Computed values

Calculations on PbSc2SrO6 (space group R32, rhombohedral) with WC (remark: doubtful: it includes the strain energy of another functional's geometry) yield a ΔH_f of -2.8 eV/atom.
With DFT (PBEsol), we obtain for D022 Ga3Ta (on the lattice of TaAl3) a mean density of states in a window of roughly ±0.2 eV centred on E_F of 0.215 states/eV per atom, an average band velocity magnitude at E_F of 3.620 10⁵ m/s, a Drude ħω_p (rms average over x, y and z) of 2.762 eV, an in-plane Drude plasma frequency of 2.896 eV, an intraband plasma energy for polarisation parallel to the c axis of 2.473 eV and a product of resistivity and electron mean free path, averaged over directions of 32.15 10⁻¹⁶ Ω m².
With PBE+D3(BJ), we obtain for W3MoS8 (space group Pmm2) an atomic volume of 17 Å^3/atom.
Calculations on Ni5PtFeMn (space group Pmm2, orthorhombic) (on the lattice of MnFeCoNi5) with DFT (PBE) yield a magnetic moment of 1.2 μB per atom.
Calculations on Li3AgH8N4 (space group I-4, tetragonal) (-1.5% biaxial strain in the (001) plane) with DFT (PBEsol) yield an atomic volume of 8 Å^3/atom.
Calculations on MnCa3Si2O8 (space group C2/c, monoclinic) with PBE+U yield an atomic volume of 13 Å^3/atom.
With PET-OMAD-S+D3(BJ) (machine-learned potential), we obtain for ordered W0.25Mo0.75S2 (space group Cm, monoclinic) (+1% uniaxial strain along [010]) a ΔE vs. the undeformed cell of 1.105 meV atom⁻¹ and a σ_uniaxial (tensile > 0) of 2.198 GPa.
Calculations on TlY3P4 (space group Pm-3m, cubic) with WC yield a mean density of states in a window of roughly ±0.2 eV centred on E_F of 0.258 states/eV per atom.
Calculations on TaNbP2 (space group Imm2) (+1% uniaxial strain along [010], other dimensions held) with DFT (PBE) yield a ΔE vs. the undeformed cell of 1.602 meV atom⁻¹ and a σ_uniaxial (tensile > 0) of 3.342 GPa.
Calculations on ordered PbS0.5Se0.5 (space group R-3m, rhombohedral) (+1% biaxial strain in the (0001) plane) with DFT (PBEsol) yield a minimum optical phonon frequency ω_min at the Γ point (imaginary modes negative) of 50.01 cm^-1.
With revPBE, we obtain for SnMoS4 (space group Cm) (-4.5% biaxial strain in the (100) plane, other dimensions held) a calculated E_gap of 0.0 eV.
Calculations on Cd3SSe2 (space group Cm, monoclinic) (-0.5% uniaxial strain along [001]) with DFT (PBEsol) yield an atomic volume of 27 Å^3/atom.
Calculations on scheelite WSrO4 with WC yield an average electron effective mass of 2.67 m0.
Calculations on FeNi4 (space group C2/m) (+1.6% uniaxial strain along [100], other dimensions held) with DFT (PBE) yield a mean density of states in a window of roughly ±0.2 eV centred on E_F of 1.277 states/eV per atom, a spin polarisation in the vicinity of the Fermi level of -73.72 %, a largest atomic spin magnetic moment of 2.728 Bohr magnetons, a ΔE vs. the undeformed cell of 2.832 meV atom⁻¹ and a σ_uniaxial (tensile > 0) of 5.331 GPa.
With DFT (PBE), we obtain for KNa2SbI6 (space group P4/m) an a-axis lattice constant of 8.732 angstrom, a c lattice constant of 6.216 angstrom, a volumetric mass density of 3.392 g/cc and an average distance from each atom to its closest neighbor of 3.173 angstrom.
Calculations on Pt2Pd2GeSi3 (space group Pm) (+1% biaxial strain in the (001) plane, other dimensions held) with DFT (PBE) yield a mean density of states in a window of roughly ±0.2 eV centred on E_F of 0.286 states/eV per atom, a ΔE vs. the undeformed cell of 2.940 meV atom⁻¹ and an average in-plane normal stress (+ tensile, − compressive) of 3.120 GPa.